DFT results

| crystal | symmetry | functional | density [g/cm³] | energy above competing phases [meV/atom] |
|---|---|---|---|---|
| Mg₃₀CoFeO₃₂ | P4/mmm | r2SCAN+U | 3.77 | 6 |